Calculated properties

| Compound | Space group | System | Functional | Remark | Surface energy [J/m²] |
|---|---|---|---|---|---|
| Ca2AlGeO6 (210) surface | Fm-3m | - | r2SCAN+rVV10 | - | 1.2 |
| Pd5InAs | P4/mmm | (112) surface | r²SCAN | - | 1.3 |
| Ga2Ge2As (102) surface | I4_1/amd | - | r²SCAN | - | 0.8 |
| DyGaSn (11-21) surface | P6_3/mmc | - | r²SCAN | - | 0.6 |
| Sb4O4BrF3 | Pm | (100) surface | r2SCAN+rVV10 | - | 0.2 |
| La4Al4Ge6Si12O13 (001) surface | Immm | - | r²SCAN | - | 2.4 |
| CsTaAs2 (301) surface | I-42d | - | r²SCAN | perhaps lowered by a distortion | 0.5 |
| Ta2Ru4ZnSn | Fd-3m | (111) surface | r²SCAN | - | 2.8 |
| HfTe2 (hafnium(IV) telluride) | R-3m | (0001) surface plane | r2SCAN+D4 | - | 0.1 |
| orthorhombic ZnSnN2 | Pna21 | (210) surface | r²SCAN | may be polar | 1.7 |
| CaGa2O4 (monocalcium gallate) | Pnma | (001) surface plane | GGA-PBEsol | - | 1.1 |
| LiGaSiSe4 | I-4 | (112) surface | r2SCAN+rVV10 | - | 0.7 |